{"compound": "ZrS2IBr", "space_group": "P-1", "method": "PET-OMAD-S+D3(BJ) (machine-learned potential)", "Hill shear modulus [GPa]": 15.36, "polycrystalline Young's modulus (Hill) [GPa]": 38.36, "VRH Poisson's ratio": 0.249}